Simulation summary

Task: estimate the HSE06 result for the (1 0 0) Cd₂OSe surface in Pnma, no. 62 (15.0 Å film).
Answer: E_vac − E_CBM 4.49 eV

Task: estimate the HISS result for Hf_Ta in TaIrSi in Pnma, no. 62 (12.5% Hf).
Answer: D(E) averaged from about 0.4 eV below to about 0.4 eV above EF 0.195 states/eV per atom